DFT results

Compound, Space group, Case, Method, Remark, Static dielectric constant
β-Ca3N2, -, -, r2SCAN, -, 15.5
Fr2Ga2As2O, C2/m, -, PBEsol, doubtful, 13.7
CdBr3, C2, -, r2SCAN, doubtful: it relaxed to a cell whose proportions differ from the given one's by over 8%, 6.7
ordered Sc0.4Ga0.2Al0.4N, R3m, in the Sc2InAl2N5 lattice, PBEsol, -, 60.3